Simulation summary

Compound	Symmetry	System	Functional	Result	measured
ZrO2	P42/nmc	biaxially strained by -1.5% in the (001) plane	DFT (PBE)	lowest ω_opt(Γ) (< 0 if imaginary) 100.7 1/cm; orientationally averaged electronic relative permittivity εr,∞ 5.448; static refractive index n(0) averaged over directions 2.334; linear birefringence (e-ray index minus o-ray index) -0.123	ZrO2 (tetragonal, P42/nmc): refractive index = 2.05 (film, visible region, approximate); unstrained ZrO2 (baddeleyite, P21/c): size of the birefringence = 0.07 (greatest minus least index); unstrained ZrO2 (tetragonal, P42/nmc): electronic permittivity = 4.9 (average over directions)
CSiO4	P-3m1	-	hybrid DFT (HSE06)	theoretical Eg 3.80 eV	-